Calculated properties

Within r2SCAN, orthorhombic CaCu2O4 in Pbcm is found to have an occupation n_3d per Cu atom of 9.0, a band center ε_3d − E_VBM of occupied Cu states of -2.77 eV, an occupation n_2p per O atom of 5.1 and a band center ε_2p − E_VBM of occupied O states of -2.54 eV.

Within r2SCAN, monoclinic Ba2O18Ru4Ti3 in P2_1/c is found to have an occupation n_5p per Ba atom of 5.9, a band center ε_5p − E_VBM of occupied Ba states of -10.96 eV, an occupation n_3d per Ti atom of 1.9, a band center ε_3d − E_VBM of occupied Ti states of -3.92 eV, an occupation n_4d per Ru atom of 5.6 and a band center ε_4d − E_VBM of occupied Ru states of -4.33 eV.

Within r2SCAN+rVV10, triclinic C10H16Br3HgN in P-1 is found to have an occupation n_2p per N atom of 2.4, a band center ε_2p − E_VBM of occupied N states of -5.94 eV, an occupation n_1s per H atom of 0.7, a band center ε_1s − E_VBM of occupied H states of -5.10 eV, an occupation n_5d per Hg atom of 10 and a band center ε_5d − E_VBM of occupied Hg states of -5.38 eV.

Within r2SCAN, orthorhombic CuSiTa in Imma is found to have an occupation n_5d per Ta atom of 4.3, an occupied Ta 5d band centre relative to EF of -2.63 eV, an occupation n_3d per Cu atom of 9.6, an occupied Cu 3d band centre relative to EF of -4.24 eV, an occupation n_3p per Si atom of 3.0 and an occupied Si 3p band centre relative to EF of -5.15 eV.

monoclinic C5H11NNiO7S in P2_1 was studied in r2SCAN+rVV10, where its occupation n_2p per N atom equals 3.8, its band center ε_2p − E_VBM of occupied N states equals -5.70 eV, its occupation n_1s per H atom equals 0.5, its band center ε_1s − E_VBM of occupied H states equals -7.08 eV, its occupation n_3d per Ni atom equals 8.3 and its band center ε_3d − E_VBM of occupied Ni states equals -1.30 eV.

Gd2GaSbO7 in Imma was studied in r2SCAN, where its occupation n_2p per O atom equals 4.9 and its band center ε_2p − E_VBM of occupied O states equals -2.58 eV.

orthorhombic C3H5N3O2 in Pna2_1 was studied in r2SCAN+rVV10, where its occupation n_2p per N atom equals 3.5 and its band center ε_2p − E_VBM of occupied N states equals -6.06 eV.

Within r2SCAN, hexagonal Al3FeSi2Ti3 in P-62m is found to have an occupation n_3p per Si atom of 3.2 and an occupied Si 3p band centre relative to EF of -3.85 eV.

Within r2SCAN, orthorhombic Ba3Ga4Sn4 in Immm is found to have an occupation n_5p per Ba atom of 6.0, an occupied Ba 5p band centre relative to EF of -14.19 eV, an occupation n_4s per Ga atom of 1.2, an occupied Ga 4s band centre relative to EF of -6.92 eV, an occupation n_4p per Ga atom of 2.5 and an occupied Ga 4p band centre relative to EF of -3.23 eV.

Within r2SCAN, hexagonal Be17Ti2 in P6_3/mmc is found to have an occupation n_3d per Ti atom of 2.8 and an occupied Ti 3d band centre relative to EF of -1.70 eV.

Within r2SCAN+rVV10, C4H16In2N2S7Sb2 in C2/c is found to have an occupation n_2p per N atom of 3.1, a band center ε_2p − E_VBM of occupied N states of -7.91 eV, an occupation n_1s per H atom of 0.6, a band center ε_1s − E_VBM of occupied H states of -5.77 eV, an occupation n_5s per In atom of 0.9 and a band center ε_5s − E_VBM of occupied In states of -6.11 eV.

tetragonal Cs2F4Zn in I4/mmm was studied in r2SCAN, where its occupation n_5p per Cs atom equals 5.9, its band center ε_5p − E_VBM of occupied Cs states equals -5.60 eV, its occupation n_3d per Zn atom equals 10, its band center ε_3d − E_VBM of occupied Zn states equals -3.09 eV, its occupation n_2p per F atom equals 5.8 and its band center ε_2p − E_VBM of occupied F states equals -1.85 eV.